## monoclinic hafnium oxide, Mo_Hf, +1 charge state, S = 1/2, symmetry close to C1
hybrid DFT (HSE06) results
spin population summed over all Hf atoms: 0.02 electrons
spin population summed over all Mo atoms: 0.83 electrons
spin population summed over all O atoms: 0.15 electrons